Calculated properties

Formula & Symmetry & System & Functional & Result \\
\hline
β-CdH2O2 & - & - & r²SCAN+rVV10 & hole mass (harmonic mean over directions) 1.137 m_e \\
WZrCuO6 & #102 & - & LDA+U & hole mass (harmonic mean over directions) 2.078 m_e; largest spin moment on one atom 0.747 μB \\
TiSnSe4 & #82 & - & r2SCAN meta-GGA & hole mass (harmonic mean over directions) 0.680 m_e \\
Cd4SSe3 & #8 & +3% strain along [010], no Poisson relaxation & DFT (PBEsol) & hole mass (harmonic mean over directions) 0.179 m_e; energy relative to the unstrained cell 5.273 meV/atom; uniaxial stress, positive in tension 2.214 GPa \\
antimony selenide & #62 & -1% [001] uniaxial strain & PBE+D3(BJ) & hole mass (harmonic mean over directions) 0.391 m_e; energy relative to the unstrained cell 0.415 meV/atom; uniaxial stress, positive in tension -0.482 GPa \\
Zn6S3SeTe2 & P3m1 & +1.6% biaxial strain in the (0001) plane & DFT (PBE) & hole mass (harmonic mean over directions) 0.323 m_e \\
AlInPAs & #25 & -1% [100] uniaxial strain & MS2 & hole mass (harmonic mean over directions) 0.232 m_e \\
Al3Y2Sc2N7 & #8 & - & DFT (PBEsol) & hole mass (harmonic mean over directions) 0.467 m_e \\
Mo4S4SeTe3 & #6 & - & PBE+D3(BJ) & hole mass (harmonic mean over directions) 1.276 m_e \\
ZnCdS2 & #115 & +2% strain along [110], no Poisson relaxation & DFT-LDA & hole mass (harmonic mean over directions) 0.295 m_e; energy relative to the unstrained cell 2.084 meV/atom; uniaxial stress, positive in tension 1.836 GPa \\
Ga3AlO6 & Cm & - & DFT (PBEsol) & hole mass (harmonic mean over directions) 3.986 m_e \\
Sc3YLa2O9 & #123 & - & DFT (PBE) & hole mass (harmonic mean over directions) 0.733 m_e \\
InAlN2 & #156 & - & rev-vdW-DF2 & hole mass (harmonic mean over directions) 0.761 m_e \\
sulvanite-type copper niobium sulfide & - & - & DFT (PBE) & hole mass (harmonic mean over directions) 0.833 m_e \\
GeBi2Sb2Te7 & P3m1 & -1.6% biaxial strain in the (0001) plane & rev-vdW-DF2 & hole mass (harmonic mean over directions) 0.065 m_e; energy relative to the unstrained cell 3.552 meV/atom; mean in-plane stress, positive in tension -1.115 GPa \\
AlB5N6 & R32 & +2% biaxial strain in the (0001) plane & GFN1-xTB (tight binding) & hole mass (harmonic mean over directions) 1.421 m_e; energy relative to the unstrained cell 21.15 meV/atom; mean in-plane stress, positive in tension 15.96 GPa \\